Calculated properties

r2SCAN+rVV10 gives Fr₂SnI₆ [Fm3̄m, No. 225] an elastic constant (C11) of 19.6 GPa, an elastic constant (C12) of 10.8 GPa and an elastic constant (C44) of 10.1 GPa. r2SCAN meta-GGA gives MgRu₂Zn [P4mm, No. 99] (remark: metallic, and in good metals electrons carry most of the heat) a bulk over shear modulus of 1.66, a longitudinal sound speed of 5.37 km/s, a transverse sound speed of 3.10 km/s, a mean sound speed of 3.45 km/s, a Debye temperature of 421 K and a minimum lattice thermal conductivity of 1.1 W/(m K). r2SCAN meta-GGA predicts that Sc8Ru2Pd [Imm2] has an electrons per atom (filled shells, Sc 3d) of 1.8, a band centre from the Fermi level (filled shells, Sc 3d) of -1.43 eV, an electrons per atom (filled shells, Ru 4d) of 7.6, a band centre from the Fermi level (filled shells, Ru 4d) of -2.13 eV, an electrons per atom (filled shells, Pd 4d) of 9.2 and a band centre from the Fermi level (filled shells, Pd 4d) of -3.62 eV. r2SCAN meta-GGA gives SrB₂Se₄ [Cc, No. 9] a volume of 23.6 Å³ per atom. r2SCAN+rVV10 predicts that La₄SnSbO [Cmcm, No. 63] has a site moments (Sn) of -0.05 μB and a site moments (O) of 0.03 μB. r2SCAN+rVV10 gives CsLiSnS₂ [C2/m, No. 12] a volume of 27.9 Å³ per atom. r2SCAN meta-GGA predicts that Mg₂Al₃Ge [R3̄m, No. 166] has an interband ε2 (0.5 eV) of 105, an interband ε2 (0.75 eV) of 89, an interband ε2 (1 eV) of 71, an interband ε2 (1.25 eV) of 56, an interband ε2 (1.5 eV) of 45 and an interband ε2 (2 eV) of 31. r2SCAN meta-GGA gives thortveitite-type magnesium pyroarsenate a mean electron mass of 0.43 electron masses.